DFT results

formula & symmetry & system & functional & remark & result \\
\hline
C & Fd-3m & W on C's site, charge 0, spin 1, about Td symmetry, nucleus: C with 4 C at 1.52 to 1.54 Å, 5.07 Å from the atom with the most spin, mean of 12 alike & hybrid DFT (HSE06) & - & A_iso(¹³C) 1.03 MHz; anisotropic ¹³C HFC A_aniso (A∥ = A_iso + 2A_aniso) 0.13 MHz; spin density integrated over the atom's Voronoi cell 0.001 electrons \\
amorphous InGaZnO_x (In/Ga/Zn molar ratio 1/1/4) & - & O atom (bonded to 1 In and 3 Zn; 3.42 Å from the defect) at interstitial H (charge -1; as a hydroxyl; nearest metals Zn at 2.5 Å, Zn at 2.5 Å, Zn at 2.5 Å, Zn at 2.8 Å and Ga at 3.2 Å) & LAK on r2SCAN geometries & such values missed their lab check; a learned potential made the glass; it may ionize in a larger cell; metals trap two of the electrons, and in HSE06 such forms are almost never as stable as charge +1 & NQCC C_Q for ¹⁷O -2.02 MHz \\
Zr diffusion along the Σ13 (320)[001] symmetric tilt grain boundary in fcc Cu & - & - & RPBE & the same calculation in r2SCAN missed its lab check; may depend on the cell's width & activation energy difference relative to bulk diffusion, along the easiest direction -0.06 eV; Qgb − Qv + E_seg (minimum over directions, E_seg < 0 for segregation) -1.10 eV \\
lone W adatom on biaxially stretched single-layer WSe2 (1.5% tensile strain) & - & - & HSE06+D3(BJ)//r2SCAN+rVV10 & the same calculation in r2SCAN+rVV10 missed its lab check on metal adatoms; the adatom is metastable, as it's lower once it enters or rearranges the surface & E_ads (vs. isolated atom, negative = bound) -1.453 eV \\
amorphous In-Ga-O with In:Ga = 1:5 & - & O atom (bonded to 3 Ga; 3.01 Å from the defect) at interstitial H (charge -1; as a hydroxyl; nearest metals Ga at 2.6 Å, In at 2.7 Å, Ga at 2.8 Å, Ga at 2.9 Å and Ga at 3.2 Å) & HSE06 on r2SCAN geometries & such values missed their lab check; a learned potential made the glass; metals trap two of the electrons, and in HSE06 such forms are almost never as stable as charge +1; includes a lasting rearrangement of the glass & NQCC C_Q for ¹⁷O 5.95 MHz \\
amorphous InGaZnO_x (In/Ga/Zn molar ratio 1/2/1) & - & O atom (bonded to 1 In and 2 Ga at 1.86 to 2.08 Å), pristine, quenched model 6 & HSE06 on r2SCAN geometries & such values missed their lab check; a learned potential made the glass & NQCC C_Q for ¹⁷O 4.98 MHz \\
niobium trialuminide & I4/mmm & Na solute, rich limits from the elemental reference phases or the onset of spontaneous vacancy formation, neglecting secondary compound phases & RPBE on r2SCAN geometries & the same calculation in r2SCAN missed its lab check; this route is in doubt & Nb-rich equilibrium activation enthalpy of diffusion via V_Al, with its most stable site as the zero of energy 2.80 eV; Q (V_Al mechanism, equilibrium, Al-rich, from the most stable site) 4.45 eV \\
hydroxylated α-cristobalite SiO2(101) (single silanols, 4.9 OH/nm²) & - & band of the Si-O stretch of OH bonded to Ru and Si (one mode per cell) at the reacting site after the step O-Ru(C5H5)* + HCOOH → O-Ru(O2CH)* + CpH (earlier: RuCp2 binds at O-H and loses Cp as CpH), lateral cell size 1.6 nm² & DFT (PBEsol) & not checked against measurements; the product may have lower forms; less sure, as it couples to atoms that were held & infrared intensity I⊥ (per cell, field perpendicular to the surface plane) 22 km/mol \\
diamond cubic elemental silicon & - & Se_Si-Se_Si complex, charge +1, spin 1/2, about D3d symmetry, nucleus: Si with 4 Si at 2.35 to 2.36 Å, 3.86 Å from the atom with the most spin, mean of 6 alike & PBEsol on HSE06 geometries & probably depends on the cell's size; sensitive to the k-mesh & spin density integrated over the atom's Voronoi cell 0.006 electrons \\
a single Sb adatom on bare CoSi2(111), ending in a Si-Co-Si trilayer & - & unreacted with the surface & r2SCAN+rVV10 & this method missed its lab check & single-atom adsorption strength relative to the gas-phase atom (higher = more strongly bound) 4.01 eV \\
polar orthorhombic (Pca21) Hf0.5Zr0.5O2 with Sr on 3.12% of the cation sites and Ta on 6.25% of the cation sites & - & fully relaxed, one Zr15Hf14Ta2SrO64 special quasirandom structure (SQS), single-domain, x_1 along the long axis and x_3 along P, with P referenced to fluorite & DFT (LDA) & not checked against measurements & d33 -3.1 pm/V; d31 -1.4 pm/V; d32 -2.2 pm/V; d15 -1.5 pm/V; d24 9.0 pm/V; d33,f of a substrate-clamped film along the c axis -4.37 pm/V \\
a shorted capacitor of polar (Pca21) HfO2 (001) between Mo(110) electrodes & - & 8 cation planes thick, bcc Mo strained to fit the film, abrupt single-domain model, polarization counted from cubic fluorite, with 1/2 O added and 1/2 H added for each outermost cation at its top interface & RPBE on r2SCAN+rVV10 geometries & not checked against measurements; such voltages were far off in lab checks, mostly with the wrong sign & built-in potential at zero displacement field (top minus bottom electron barrier) -0.25 V \\
bare In0.5Ga0.5As(110) & - & C atom (bonded to H and 2 C) of intact adsorbed acetylacetone (enol), coverage 0.69 per nm² & HSE06 ΔSCF on r2SCAN+rVV10 geometries & not checked against measurements; the alloy is an ordered stand-in; less sure, as electrons probably drifted into a level that the hole pulls down & C 1s CLS vs. gaseous acetylacetone (C site bonded to H and 2 C) -0.14 eV \\
rutile (titanium(IV) oxide) & - & vanadium incorporated on the titanium sublattice, charge 0, spin 1/2, about C2v symmetry, nucleus: Ti with 6 O at 1.90 to 2.01 Å, 2.92 Å from the atom with the most spin, mean of 2 alike & PBEsol on HSE06 geometries & hardly checked against measurements for such a metal; its structure isn't quite that of the measured centre & A_iso(⁴⁷Ti) -5.41 MHz; dipolar hyperfine constant T for ⁴⁷Ti (A∥ = a_iso + 2T) -0.19 MHz \\
aluminium & Fm-3m & N adatom on the (111) surface, (1×1) (332) vicinal, B step (close-packed, triangular microfacet), w = 13.1 Å, step-site N with 2 + 1 + 1 Al neighbours (foot + terrace + edge), N spacing along the step 8.5 Å & r2SCAN+rVV10 on rescaled PBEsol geometries & not checked against measurements & E − E(most stable terrace site) -0.15 eV \\
2H-molybdenum(IV) selenide & - & Co_i & hybrid DFT (HSE06) & a lower state may be missing; a charge may not be stable; this method missed its lab check & minimum stable charge state -1 e \\
elemental ruthenium & P6_3/mmc & defect pair of silicon and off-center fluorine, each replacing one ruthenium atom,, 96-site cell, d_pair = 3.23 Å, site-to-site distance 2.65 Å, no host neighbors in common, CN(F–Ru) = 3 & DFT (r2SCAN) & - & excess relaxation volume of the pair over the two separated defects combined -0.1 Å3; max. displacement of a matrix atom 0.06 angstrom; QTAIM atomic charge q(Si) 0.30 e; closest Si-Ru contact 2.63 angstrom; displacement of Si from the ideal lattice site 0.01 angstrom; QTAIM atomic charge q(F) -0.68 e \\
pristine ZrN(100) & - & ordered monolayer of the carboxylic acid C5H10O2 (R-COOH → RCOO* + ½ H2, R = butyl), areal density 3.18 nm⁻², 1-molecule supercell & rev-vdW-DF2 & this kind of calculation missed its lab check; such tilts were far too large & chain tilt angle from the surface normal 93 deg \\
HfSiO4 & I41/amd & B on Si's site next to Y on Hf's site, charge 0, Cs symmetry, local vibrational mode: the 3rd highest of 3, in a phonon gap & DFT (r2SCAN) & - & mode kinetic energy fraction on O at 1.54 Å from the defect's B 0.27; mode kinetic energy fraction on O at 1.52 Å from the defect's B 0.24; fraction of the mode's kinetic energy localized on the defect's B atom 0.23; kinetic energy distribution (KED) fraction for the more strongly contributing of 2 O atoms located 1.38 Å from the defect B 0.11; kinetic energy distribution (KED) fraction for the more weakly contributing of 2 O atoms located 1.38 Å from the defect B 0.11; angle between the c axis and the displacement of the defect B atom 4 deg \\
reconstructed, unterminated β-Si3N4(0001) slab & - & one impact of a neutral 25 eV O atom, perpendicular impact on a slab at 0 K, lateral offsets of 1.78 Å from N lying 0.8 Å below the uppermost host atom and 0.46 Å from Si lying 1.9 Å below it, depth negative above that atom & r2SCAN molecular dynamics & one trajectory, not a mean & projectile depth in the 24.7 fs snapshot 0.75 angstrom; projectile depth in the 32.2 fs snapshot 0.54 angstrom; projectile depth in the 48.3 fs snapshot 0.44 angstrom; projectile depth in the 71.8 fs snapshot 0.49 angstrom; projectile depth in the 122.4 fs snapshot -0.14 angstrom; projectile depth in the 185.6 fs snapshot -0.80 angstrom \\
adsorbed SiHI2 on CoSi(100) (mixed Co/Si termination, Cl precoverage 8.5 nm⁻²) & - & simulation cell of 1.17 nm² in the surface plane & r2SCAN+rVV10//rev-vdW-DF2 & the same calculation in rev-vdW-DF2 missed its lab check on clean surfaces; the surface itself rearranges; the layer rearranges into a higher form than its reference, and a lower one may exist; the slab's lower magnetic state isn't used & reaction energy to form it from the gases HI, SiH4 and H2 -0.51 eV; coverage-induced change in adsorption energy from the clean surface (positive if weaker) 3.62 eV \\
amorphous In-Ga-Zn oxide (In:Ga:Zn = 1:3:2) & - & O atom (bonded to 2 In and 1 Ga; to 1 In and 2 Ga without the defect; 2.47 Å from the defect) at interstitial H (charge -1; as H on metal; nearest metals In at 1.8 Å, In at 2.3 Å, Ga at 2.4 Å, Ga at 2.7 Å and Ga at 3.1 Å) & DFT (r2SCAN) & such values missed their lab check; a learned potential made the glass; usually not the lowest form at this charge; includes a lasting rearrangement of the glass & NQCC C_Q for ¹⁷O 4.67 MHz; η (EFG) 0.35 \\
HfAl2O5 in non-crystalline form & - & one Ne atom & transition-state theory on PBE0-D3(BJ) on r2SCAN+rVV10 geometries & not checked against measurements; a learned potential made the glass; uncertain by an order of magnitude or more; a real film may be far more permeable; in some cells the top is approximate, as no saddle converged, or what the saddle joins is unconfirmed, or the barrier is only a lower bound for its path & decadic logarithm of the gas permeability coefficient in mol/(m s Pa), low-concentration limit, 25 °C, median of 5 model cells -66.6; decadic logarithm of the gas permeability coefficient in mol/(m s Pa), low-concentration limit, 200 °C, median of 5 model cells -47.2; decadic logarithm of the gas permeability coefficient in mol/(m s Pa), low-concentration limit, 400 °C, median of 5 model cells -37.4 \\
elementary step CNH* → NH* + C* on NiAl(100) with Al termination & - & - & harmonic transition-state theory on r2SCAN+rVV10//rev-vdW-DF2 & the same calculation in rev-vdW-DF2 missed its lab check on barriers & log10(kf/s⁻¹) at 200 °C 1.5; log10(kf/s⁻¹) at 300 °C 3.6; log10(kf/s⁻¹) at 400 °C 5.0; base-10 logarithm of the per-site reverse rate constant in s⁻¹ at 300 °C and unit coverages -4.1 \\
wurtzite aluminium nitride & P6_3mc & Zn_Al-V_N complex, N↑ − N↓ equivalent to 1 μB at q = -1 and 0 μB at q = -2 & HISS & such values missed their lab check & vertical absorption energy for exciting an electron from the defect at charge -2 to the conduction band 1.40 eV; vertical emission energy for recombination of a valence band hole with the defect in charge state -2 5.21 eV \\
hexagonal gallium mononitride & - & O_N-Sn_Ga complex, lowest formation energy configuration for each q & DD-r2SCAN & the pair may not be bound; not checked against measurements & lowest principal elastic dipole moment at charge +2 and EF = Ev (positive sign: defect expands the lattice) 5.9 eV; P2 (principal elastic dipole components ordered P1 ≤ P2 ≤ P3, positive = expansive), q = +2, EF = E_VBM 12.5 eV; largest eigenvalue of the defect force-dipole tensor at charge +2, with the Fermi level at the valence band edge (positive when the defect expands the lattice) 13.0 eV \\
pre-reactive complex for the oxidative addition reaction RhCl3 + H2O → RhH(OH)Cl3 in the gas phase & - & singlet spin state & ωB97X-D3(BJ) & - & overall charge on the first reactant's atoms by Hirshfeld (stockholder) partitioning -0.16 e \\
SiO2-covered Si(111) & - & Si atom (bonded to 1 H at 1.70 Å and 4 Si at 2.33 to 2.53 Å; bonded to the added H; 7.9 Å into the Si from the interface) at interstitial H (charge -1; 8.5 Å into the Si from the interface) in a stack & hybrid DFT (HSE06) & one small model of the interface & IAO partial charge on Si in the ground state 0.08 e \\
Sc(CH3C(O)CHC(CH2)O)(acac) adsorbed on Sc/Si-terminated ScSi(010) (axes c < a < b) & - & acac: acetylacetonate & rev-vdW-DF2 & - & net atoms-in-molecules (AIM) charge of the adsorbate -1.53 e; adsorption-induced work function change at a coverage of one adsorbate per 1.6 nm² -0.06 eV; highest harmonic vibrational frequency of the adsorbate 3112 cm⁻¹ \\
ruthenium monosilicide & Pm-3m & germanium diffusion by exchange with a vacancy, replacing ruthenium, with a ruthenium-site vacancy as its partner & DFT (r2SCAN) & not checked against measurements; may not be converged with the cell's size & solute–vacancy binding enthalpy at 0 K (positive when the pair is bound) 0.37 eV \\
P diffusion along the coincidence interface of Mo(110) with Ti-terminated TiN(111) & - & matched at 14:13 surface cells, rotated by 0.8°, TiN strained by 0.2% and -2.7% & DFT (r2SCAN) & this method missed its lab check; an idealized interface & segregation energy from the Mo lattice interior, most stable bulk site as reference (negative = stable segregation) -0.90 eV \\
clean monoclinic HfO2(001) surface & - & Si atom (in H7NSi3; bonded to 3 H and N) of reacted trisilylamine (split into H8NSi3 (on Hf and O) and H (on Hf)), surface coverage 0.95 nm⁻² & r2SCAN ΔSCF on r2SCAN+rVV10 geometries & not checked against measurements; the surface is metastable, as it has a lower form; other products may be lower & shift in Si 2p3/2 binding energy from that of Si bonded to 3 H and N in SiH3(NSi2H6) vapor -0.79 eV; initial-state Si 2p3/2 CLS vs. Si bonded to 3 H and N in gas-phase SiH3(NSi2H6) 0.24 eV; final-state part of the Si 2p3/2 binding-energy shift vs. Si bonded to 3 H and N in gas-phase SiH3(NSi2H6) -1.03 eV \\